Simulation summary

With AM05, we obtain for the (010) surface of Mg2AgInS4 [Cm] (8.1 Å film) a calculated energy gap of 1.70 eV.
With DFT (r2SCAN), we obtain for Ni on the Cd site in chalcopyrite cadmium tin diphosphide (with 10% nickel) an a of 5.907 Å, a cell length c of 11.42 Å, a mean dopant-site bond length (CN = 4) of 2.229 Å and a volumetric strain based on volume per atom of -2.378 %.
With DFT (PBEsol), we obtain for Ru on the Mo site in scheelite-type calcium molybdenum oxide (1/4 substitution) (remark: doubtful: it relaxed to a cell whose proportions differ from the given one's by over 8%) a substitutional energy of 5.76 eV.
With TM, we obtain for a neutral missing Ag atom in intermetallic Au3Ag [P63/mmc, hexagonal] (24-atom simulation cell, Ag-rich chemical potentials) a formation energy E_f of 1.19 eV.
With DFT (r2SCAN), we obtain for the (0001) surface of lanthanum cobalt antimonide La3Co3Sb [P63/m, hexagonal] (d_slab = 4.2 Å) a work function of 2.59 eV.
Calculations on the tantalum vanadium iron phosphide TaVFe2P2 [Pmn21, orthorhombic] with rSCAN yield a density of states within about 0.4 eV of the Fermi energy of 0.531 states/eV per atom.
With DFT-LDA, we obtain for a (001) film of Rb2HgGeSe4 (about 14 Å thick (on the ordered crystal's own axes)) a work function of 5.46 eV.
With DFT (PBEsol), we obtain for As on the S site (site 2 of 5) in B3KS5 [P1, triclinic] (1/20 substitution) a calculated highest occupied to lowest unoccupied eigenvalue gap of 0.578 eV.
With r²SCAN+rVV10, we obtain for intermetallic Sc4RuCo [I422, tetragonal] a density of states within about 0.4 eV of the Fermi energy of 0.927 states/eV per atom.
With DFT-LDA, we obtain for M'-LuTaO4 [P2/c] (remark: doubtful: it includes the strain energy of another functional's geometry) a ΔEf of -3.59 eV atom⁻¹.
With hybrid DFT (HSE06), we obtain for a neutral vanadium antisite on the Zn site in intermetallic VZn2Ga [P4/mmm, tetragonal] (32-atom supercell, elemental reference states) (remark: doubtful: it includes the strain energy of another functional's geometry) a formation energy E_f of 0.19 eV.
With DFT (PBEsol), we obtain for the (001) surface of cobalt(II) tellurite (CoTeO3) [Pnma, orthorhombic] (d_slab = 7.9 Å) (remark: not the ground state) a γ_surf of 0.61 J m-2.